Calculated properties

r²SCAN+D4 gives rhombohedral ClHOTh in No. 166 a volume of 16.9 Å3/atom. MACE-MPA-0 (machine-learned potential) predicts that rhombohedral Cd7Se6Te in No. 160 has a volume of 31.2 Å3/atom. GGA-PBEsol gives BaY2O4 in Fd-3m a volume of 17.2 Å3/atom. PET-OMat-S (machine-learned potential) gives rhombohedral Al2PSb in No. 160 ((0001) biaxial strain, ε = +2.4%) a volume of 26.2 Å3/atom. GGA-PBEsol predicts that cubic SnTe8V4 in No. 216 has a volume of 25.3 Å3/atom. PET-OMAD-S (machine-learned potential) predicts that tetragonal BaO8PbW2 in No. 119 has a volume of 18.2 Å3/atom. r²SCANh+SOC predicts that trigonal CuLaMgP2 in No. 156 ((11-20) biaxial strain, ε = -1.6%) has a volume of 20.2 Å3/atom. OFR2 gives tetragonal InNbTa2 in No. 123 a volume of 18.5 Å3/atom. r²SCAN predicts that rhombohedral CrF6Rb in No. 148 ((0001) biaxial strain, ε = -3.6%) has a volume of 14.1 Å3/atom. BLYP gives orthorhombic Cu2S2Se2SiZn in No. 42 a volume of 21.4 Å3/atom. GGA-PBEsol gives orthorhombic La2NiSb in No. 38 a volume of 26.3 Å3/atom. SevenNet-0 (machine-learned potential) gives Heusler AlCo2Ta a volume of 13.2 Å3/atom.